formula	symmetry	system	method	remark	result	measured
modified-fluorite RuO₂(001) slab	-	film thickness 4.8 Å	PET-OMat-S (machine-learned potential)	-	surface energy 1.4 J/m2	-
Sr₂HfSnO₆(100) slab	I4/m	film thickness 8.5 Å	SevenNet-l3i5 (machine-learned potential)	-	surface energy 1.1 J/m2	-
NbWSi₄	C2/m	-	GGA-PBEsol	-	minimum optical phonon frequency ω_min at the Γ point (imaginary modes negative) 171.2 cm-1	-
MgSc₃Ag₄	Im3̄m	-	GGA-PBEsol	-	calculated bandgap energy 0.0 eV	-
Al₄GeO₈	C2/m	Cd-on-Al substitution (6-fold site), 1 in every 8 substituted	PBE+D3(BJ)	doubtful: the moment doesn't fit the electron count, so bands are partly filled on this k-mesh	total spin magnetic moment of the cell 0.506 Bohr magnetons; maximum site-projected spin moment 0.135 Bohr magnetons	-
Pt₂S₂SeTe	Pm	-	PBE+D3(BJ)	-	ΔEf -0.4 eV per atom	-
HgZnSSe	P3m1	(11-20) surface, 4.0 Å film	HSE06 hybrid DFT	-	calculated bandgap energy 2.9 eV	-
VPBr	P3m1	sheet, 1 layer	DFT-LDA	-	net magnetic moment μ 0.3 μB per atom	-
HfTiH₄(112̄0) slab	R3̄m	film thickness 9.9 Å	GGA-PBE	-	work function φ 3.1 eV	-
Ga₄P₃N	P4̄3m	-	GGA-PBEsol	-	ΔEf -0.3 eV per atom	-
Ge₂Si₉C	P3m1	neutral Si-on-Ge antisite (site 2 of 2), 48-atom cell, chemical potentials of the pure elements	DFT-LDA	doubtful: it includes the strain energy of another functional's geometry	energy of formation -0.1 eV	-
PtPdTe₂S₂	Pm	Br-on-Te substitution (3-fold site), 1 in every 8 substituted	PBE+D3(BJ)	doubtful	lattice parameter c 6.728 Å	-
BiSbSeTe₂	R3m	-	HSE06@PBE	doubtful: the gap is so narrow that the bands may be crossed or inverted	calculated bandgap energy 0.0 eV	-
ZrScAg₃Hg₃	Pm	-	GGA-PBEsol	-	density of states within about 0.4 eV of the Fermi energy 0.611 states/eV per atom; excess enthalpy over a mechanical mixture of P6̄m2 ZrScHg₆ and P6̄m2 ZrScAg₆ -32.92 meV atom⁻¹	-
TiTaSi₄(010) slab	Amm2	film thickness 7.1 Å	r2SCAN meta-GGA	-	surface energy 1.9 J/m2	-
WVS₂Se₂	P3m1	As-on-S substitution (next to 3 W), 25% As-doped	PBE+D3(BJ)	-	lattice parameter along the a axis 3.213 Å; lattice parameter c 12.20 Å; average distance from the dopant site to its 3 nearest neighbors 2.584 Å; atomic volume change ΔΩ/Ω0 -0.012 %	-
GaAl₂P₃(100) slab	Imm2	film thickness 7.7 Å	r2SCAN meta-GGA	doubtful: it includes the strain energy of another functional's geometry	surface energy 1.0 J/m2	-
In	I4/mmm	(100) surface, 15.4 Å film	r2SCAN+D4	-	work function φ 3.9 eV	In (tetragonal, In type, I4/mmm): work function 4.08 eV
GeIn₂Te₄	-	Cl-on-Te substitution (6-fold site) in a sheet, 25% Cl-doped	r2SCAN meta-GGA	doubtful	work function φ 4.4 eV	-
PbSnSSe	P4/mmm	-	PET-OMAD-S (machine-learned potential)	-	V/N 26 Å3/atom	-
Hf₂TiC₃	P3̄m1	neutral vacant Ti site, 24-atom cell, chemical potentials of the pure elements	GGA-PBEsol	doubtful: it includes the strain energy of another functional's geometry	energy of formation 9.4 eV	-
GaAl5P5As	Cm	-	PET-MAD-S 1.6 (machine-learned potential)	-	bulk modulus B 77 GPa	-
K₂SbNbO₆	Pmm2	neutral vacant K site, 40-atom cell, chemical potentials of the pure elements	WC	doubtful: it includes the strain energy of another functional's geometry	energy of formation 4.9 eV	-
TaNbN	P31m	-	GGA-PBEsol	-	density of states within about 0.4 eV of the Fermi energy 0.401 states/eV per atom	-